DFT results

We ran GGA-PBEsol on scandium replacing ruthenium in L12 NbRu3 (sublattice concentration 1/24) (remark: doubtful) and found that its substitution energy is 0.3 eV. We ran PET-OMAD-S (machine-learned potential) on P substituting for Se (site 2 of 4) in Ta7Se12 (C2/m) (1 in 24) (remark: doubtful: it includes the strain energy of another functional's geometry) and found that its substitution energy is 0.4 eV. When silver replacing nickel (site 3 of 3) in Ca2IrNi4Sb3 (C222, No. 21) (sublattice concentration 1/12) is calculated with optB86b-vdW (remark: doubtful: it includes the strain energy of another functional's geometry), the substitution energy is 0.8 eV. We ran HSE06 on molybdenum replacing silver in chalcopyrite AgGaTe2 (sublattice concentration 1/8) (remark: doubtful: it includes the strain energy of another functional's geometry) and found that its substitution energy is 3.5 eV. We ran N12 on niobium replacing magnesium in MgO3Si post-perovskite (Cmcm, No. 63) (sublattice concentration 1/12) (remark: doubtful: it includes the strain energy of another functional's geometry) and found that its substitution energy is 5.6 eV. We ran r²SCAN on selenium replacing antimony (site 1 of 2) in AsSb3Sn2Zn2 (C2, No. 5) (sublattice concentration 1/12) (remark: doubtful) and found that its substitution energy is -0.2 eV. When zirconium replacing hafnium in Hf2RhV3 (R-3m, No. 166) (sublattice concentration 1/8) is calculated with r2SCAN+SOC, the substitution energy is 0.1 eV. When fluorine replacing oxygen (site 1 of 4) in Nb2O8TiV (Imm2, No. 44) (sublattice concentration 1/24) is calculated with HSE06 (remark: doubtful: it includes the strain energy of another functional's geometry), the substitution energy is -0.5 eV. We ran SevenNet-0 (machine-learned potential) on Cu substituting for Fe in Yb2FeS4 (I41/amd) (1 in 4) and found that its substitution energy is 1.6 eV. When tin replacing aluminum in AlCoY2 (P4/mmm, No. 123) (sublattice concentration 1/8) is calculated with GGA-PBEsol, the substitution energy is -0.7 eV. When zinc replacing aluminum in AlCoHfRu (F-43m, No. 216) (sublattice concentration 1/8) is calculated with r2SCAN+SOC, the substitution energy is 1.5 eV. We ran mBEEF on Br substituting for N (site 2 of 2) in Mg3N2 (Ia-3) (1 in 16) and found that its substitution energy is 4.7 eV. We ran PET-OMat-S (machine-learned potential) on bismuth replacing titanium (5-fold site) in GeHfO8Ti2 (Cm, No. 8) (sublattice concentration 1/6) and found that its substitution energy is 6.8 eV. We ran r²SCAN on bismuth replacing cadmium in AsCa2CdSb (Cmc21, No. 36) (sublattice concentration 1/6) and found that its substitution energy is 2.1 eV. When zinc replacing gallium (site 1 of 2) in Ga4O7Sr (C2/c, No. 15) (sublattice concentration 1/8) is calculated with r²SCAN, the substitution energy is 3.3 eV. When antimony replacing germanium in GeSi2 (P63/mmc, No. 194) (sublattice concentration 1/12) is calculated with rSCAN (remark: doubtful: it includes the strain energy of another functional's geometry), the substitution energy is 1.1 eV.